Calculated properties

formula & symmetry & method & result \\
\hline
Ba2CuPoO6 & Fm-3m & HSE06 hybrid DFT & size of the largest magnetic moment inside any copper atomic sphere 0.81 μB \\
CsK2Cu2Cl7 & I4/mmm & HSE06 hybrid DFT & size of the largest magnetic moment inside any copper atomic sphere 0.70 μB \\
Cs$_2$Ni(SO$_4$)$_2$·6H$_2$O & #14 & HSE06 hybrid DFT & size of the largest magnetic moment inside any nickel atomic sphere 1.75 μB \\
rubidium manganese oxide (RbMn$_3$O$_8$) & #12 & HSE06 hybrid DFT & size of the largest magnetic moment inside any manganese atomic sphere 2.70 μB \\
C$_{10}$H$_{28}$Co$_2$N$_2$O$_{18}$ & #2 & HSE06 hybrid DFT & size of the largest magnetic moment inside any cobalt atomic sphere 2.63 μB \\
LiCu$_2$BP$_2$O$_8$(OH)$_2$ & #19 & HSE06 hybrid DFT & size of the largest magnetic moment inside any copper atomic sphere 0.78 μB \\
rubidium sodium rhodium fluoride (Rb$_3$Na$_2$RhF$_9$) & #164 & HSE06 hybrid DFT & size of the largest magnetic moment inside any rhodium atomic sphere 0.62 μB \\
calcium copper magnesium oxide (CaCuMg$_{14}$O$_{16}$) & #123 & HSE06 hybrid DFT & size of the largest magnetic moment inside any copper atomic sphere 0.77 μB \\